Calculated properties

Calculations on CsBH$_4$ in P4/nmm with r2SCAN+rVV10 yield a magnetic moment of 0.00 μB per atom.

Calculations on TlAsO$_3$ in R$\bar{3}$ with DFT-HSE06 yield a magnetic moment of 0.00 μB per atom.

Calculations on ZrAlGe in I4/mmm with DFT-r2SCAN yield a magnetic moment of 0.00 μB per atom.

Calculations on NbVAs in P$\bar{6}$2m with DFT-r2SCAN yield a magnetic moment of 0.00 μB per atom.

With r2SCAN+rVV10, we obtain for TaNb2Te2 in I4/mmm a magnetic moment of 0.00 μB per atom.

Calculations on Cd$_2$ZrCl$_5$ in I4/m with r2SCAN+D4 yield a magnetic moment of 0.00 μB per atom.

With DFT-r2SCAN, we obtain for Cu$_2$SnS$_2$ in P$\bar{3}$m1 a magnetic moment of 0.00 μB per atom.

With DFT-r2SCAN, we obtain for Hf3NbC4 in Pm-3m a magnetic moment of 0.00 μB per atom.

Calculations on CaTe2Br in Cmcm with DFT (LDA) yield a magnetic moment of 0.00 μB per atom.

With DFT-PBE, we obtain for Cu2PdGa in F-43m a magnetic moment of 0.00 μB per atom.

With DFT-r2SCAN, we obtain for Ru$_2$OsIr$_3$Be$_2$ in P4/mmm a magnetic moment of 0.00 μB per atom.

Calculations on ordered LiMg$_{0.5}$Zn$_{0.5}$Pt$_2$ in P4/mmm with DFT-r2SCAN yield a magnetic moment of 0.00 μB per atom.

With r2SCAN+rVV10, we obtain for Ba(OCN)I in Pnma a magnetic moment of 0.00 μB per atom.

Calculations on Li$_2$Ca$_2$MgTl$_5$ in P4/mbm with DFT-r2SCAN yield a magnetic moment of 0.00 μB per atom.

With DFT-r2SCAN, we obtain for Li5Ir2AlSi2 in R-3m a magnetic moment of 0.00 μB per atom.

With DFT-PBE, we obtain for LiCu2Si in Fm-3m a magnetic moment of 0.00 μB per atom.